Compound	System	Functional	Remark	Result
yttrium-doped Hf0.5Zr0.5O2 in the polar Pca2_1 phase, Y on 12.5% of cation sites with compensating V_O on 3.12% of O sites	Hf14Zr14Y4O62 SQS (one configuration), (111) film strained biaxially by 0%, collective polarization reversal, anions crossing the cation planes, Pbcm-mediated	DFT-PBEsol	the same calculation in r2SCAN+rVV10 missed its lab check; real films switch at far lower fields	intrinsic coercive field from the path's steepest slope (forward) 22.7 MV/cm; intrinsic coercive field from the path's steepest slope (backward) 27.4 MV/cm
uncovered β-Ga2O3 (010) surface	ordered monolayer of the phosphonic acid C18H39O3P (R-PO(OH)2 → RPO3H* + H*, R = octadecyl, H* on a surface anion), Γ = 4.37 molecules nm⁻², 3/cell	BEEF-vdW on rev-vdW-DF2 geometries	not checked against measurements; the uncoated surface has a lower, rebuilt form; protons moved, so the layer isn't quite the equation's product	reaction energy per molecule (from the uncoated surface and the gas, negative if favourable) -3.90 eV